First-principles data

| Compound | Space group | Method | Hole mass (harmonic mean over directions) [m_e] | Largest spin moment on one atom [μB] |
|---|---|---|---|---|
| MnGeO₄ | C2/m | r2SCAN | 2.263 | 2.705 |